DFT results

formula  symmetry  theory  result
Mg2Ag2Au3  C2/m  r²SCAN  ε′(633 nm) -17; imaginary part of the dielectric function at 633 nm 7.5
Zn2Se3O8  C2/c  r²SCAN  E_hull 16 meV atom⁻¹; cohesive energy of the solid 3.63 eV atom⁻¹; volumetric mass density 4.34 g/cc